Calculated properties

DFT-PBEsol run on ordered Sn₀.₂Si₀.₈C (space group R3m, no. 160) finished: bulk modulus = 198 GPa
DFT-PBEsol run on AgCu3Al2 (space group P3m1) finished: bulk modulus = 127 GPa
DFT-PBEsol run on Ti5MoSi2 (space group P-4m2) finished: bulk modulus = 158 GPa
DFT-PBEsol run on Y₂Cs₂S₃Te (space group P3m1, no. 156) finished: bulk modulus = 41 GPa